DFT results

formula  symmetry  system  functional  remark  result
3R-WS2  R3m  sheet, 1 layer  DFT-LDA  -  electron affinity 3.95 eV
BiSbSe2Te  R3m  sheet, 2 layers  r²SCAN+D4  doubtful  ionization energy 5.44 eV
rock salt yttrium monoarsenide  -  -  DFT-LDA  -  density of states within about 0.4 eV of the Fermi level 0.114 states/eV per atom
GaN3Sc2(10-10) slab  No. 164  5.5 Å film  DFT-LDA  doubtful: it includes the strain energy of another functional's geometry  surface energy 2.08 J/m2
AlGa2Ta  No. 119  -  GGA-PBEsol  -  volume 15.6 Å³/atom
Cr2S4Ti  No. 12  -  r²SCAN  -  density of states within about 0.2 eV of the Fermi level 0.408 states/eV per atom; spin polarisation near the Fermi level 41.51 %; largest spin moment on one atom 2.679 μB
Se4TaW  No. 12  -  WC  -  calculated band gap 0.00 eV
wurtzite MgTe  P63mc  (11-20) surface, 4.6 Å film  GGA-PBEsol  -  ionization energy 6.03 eV
HfSiV  No. 129  -  GGA-PBEsol  -  volume 15.6 Å³/atom
YNi2B2C  I4/mmm  (100) surface, 5.3 Å film  GGA-PBEsol  -  work function 4.15 eV
nickel diantimonide(010) slab  No. 58  9.6 Å film  GGA-PBE  -  density of states within about 0.2 eV of the Fermi level 0.547 states/eV per atom
Ge6Si  No. 12  -  GGA-PBEsol  -  calculated gap between filled and empty levels 0.070 eV